Simulation summary

gas-phase dissociative electron attachment e⁻ + YH(NEtMe)2 → Y(NEtMe)2⁻ + H by ωB97M-V//ωB97X-D3(BJ) (remark: not checked against measurements) => thermodynamic energy threshold E_thr at 0 K 2.43 eV
the gas-phase dissociative ionization e⁻ + SiCl3(NHtBu) → SiCl3⁺ + NHtBu + 2 e⁻ by CCSD(T)//ωB97X-D3(BJ) (remark: not checked against measurements) => thermodynamic energy threshold E_thr at 0 K 12.38 eV
gas-phase ion-pair formation e⁻ + Hf(OMe)3(OSiMe3) → Hf(OMe)3⁺ + OSiMe3⁻ + e⁻ by ωB97M-V//ωB97X-D3(BJ) (remark: not checked against measurements) => thermodynamic energy threshold E_thr at 0 K 9.03 eV
gas-phase dissociative electron attachment e⁻ + RuH(hfac)(CO)2 → RuH(CO)2⁻ + hfac, hfac: hexafluoroacetylacetonato by B2GP-PLYP-D3(BJ)//ωB97X-D3(BJ) (remark: not checked against measurements) => thermodynamic energy threshold E_thr at 0 K 2.95 eV
the gas-phase dissociative electron attachment e⁻ + Ge(NH2)(dmamp) → Ge(dmamp)⁻ (rearranged) + NH2, dmamp: 1-dimethylamino-2-methyl-2-propoxo by PBE0-D3(BJ)//ωB97X-D3(BJ) (remark: not checked against measurements) => thermodynamic energy threshold E_thr at 0 K 3.20 eV
gas-phase dissociative ionization e⁻ + SiF3(OtBu) → SiF2(OtBu)⁺ + F + 2 e⁻ by CCSD(T)//ωB97X-D3(BJ) (remark: not checked against measurements) => thermodynamic energy threshold E_thr at 0 K 14.54 eV
the gas-phase dissociative ionization e⁻ + ReOF5 → ReOF4⁺ + F + 2 e⁻ by CCSD(T)//ωB97X-D3(BJ) (remark: not checked against measurements; some of this molecule's thresholds have a large triples correction) => thermodynamic energy threshold E_thr at 0 K 13.30 eV
the gas-phase dissociative ionization e⁻ + YCp2H → YCp2⁺ + H + 2 e⁻ by ωB97M-V//ωB97X-D3(BJ) (remark: not checked against measurements) => thermodynamic energy threshold E_thr at 0 K 7.95 eV
gas-phase dissociative ionization e⁻ + CoCp(PMe3) → CoCp + PMe3⁺ + 2 e⁻ by PBE0-D3(BJ)//ωB97X-D3(BJ) (remark: not checked against measurements) => thermodynamic energy threshold E_thr at 0 K 9.60 eV
gas-phase dissociative ionization e⁻ + InCl3(OMe2) → InCl3⁺ + Me2O + 2 e⁻ by CCSD(T)//ωB97X-D3(BJ) (remark: not checked against measurements) => thermodynamic energy threshold E_thr at 0 K 12.20 eV
gas-phase dissociative ionization e⁻ + Hf(OMe)3(OSiMe3) → Hf(OMe)2(OSiMe3) + OCH3⁺ (rearranged) + 2 e⁻ by B2GP-PLYP-D3(BJ)//ωB97X-D3(BJ) (remark: not checked against measurements) => thermodynamic energy threshold E_thr at 0 K 12.39 eV
neutral loss of CO on electron ionization of gaseous Fe(CO)3(NH3) (products: Fe(CO)2(NH3)⁺ + CO + 2 e⁻) by CCSD(T)//ωB97X-D3(BJ) (remark: not checked against measurements; a large triples correction; spin-contaminated) => thermodynamic energy threshold E_thr at 0 K 7.77 eV
gas-phase dissociative ionization e⁻ + Fe(CO)3(py) → Fe(CO)2(py) + CO⁺ + 2 e⁻, py: pyridine by ωB97M-V//ωB97X-D3(BJ) (remark: not checked against measurements; spin-contaminated) => thermodynamic energy threshold E_thr at 0 K 15.53 eV
gas-phase ion-pair formation e⁻ + SnMe2(NMe2) → SnMe2⁻ + NMe2⁺ (rearranged) + e⁻ by CCSD(T)//ωB97X-D3(BJ) (remark: not checked against measurements) => thermodynamic energy threshold E_thr at 0 K 6.59 eV
gas-phase dissociative electron attachment e⁻ + GeH3(OSiMe3) → GeH2(OSiMe3) + H⁻ by CCSD(T)//ωB97X-D3(BJ) (remark: not checked against measurements) => thermodynamic energy threshold E_thr at 0 K 2.85 eV
gas-phase dissociative electron attachment e⁻ + VCl3(NHtBu) → VCl2(NHtBu)⁻ (rearranged) + Cl by B2GP-PLYP-D3(BJ)//ωB97X-D3(BJ) (remark: not checked against measurements; spin-contaminated) => thermodynamic energy threshold E_thr at 0 K 1.05 eV
gas-phase dissociative ionization e⁻ + ScH(NMe2)2 → ScH(NMe2) + NMe2⁺ (rearranged) + 2 e⁻ by r2SCAN-D4//ωB97X-D3(BJ) (remark: not checked against measurements) => thermodynamic energy threshold E_thr at 0 K 9.67 eV